First-principles data

Crystal & Symmetry & Method & Remark & Result \\
\hline
Sr6SeTe3S2 & C2 & PET-MAD-S 1.6 (machine-learned potential) & - & energy of formation -2.23 eV per atom \\
Rb2AuCl & R3m & mTASK & doubtful & mean electron mass 0.75 electron masses \\